Computed values

When the aqueous species Ba(OH)(H<sub>2</sub>O)<sub>7</sub>⁺ (dodecahedral, S = 0) is calculated with ωB97M-V/SMD//B3LYP-D4 with no outer waters, the bond order between barium and coordinated OH⁻ from Wiberg analysis is 0.06 and the Ba–H₂O Wiberg bond order (highest value) is 0.04.